[PBEsol+D3] In2Te3, sheet, on the lattice of Sb2Te3: calculated minimum direct band gap = 0.794 eV
[HSE06@PBE] monoclinic Al3Cd2InO8 (space group Cm): calculated minimum direct band gap = 2.787 eV
[r2SCAN] trigonal S3Se5Zr4 (space group P3m1): calculated minimum direct band gap = 1.158 eV
[PBE] Sc3In2GaN6 (space group C2/m): calculated minimum direct band gap = 0.850 eV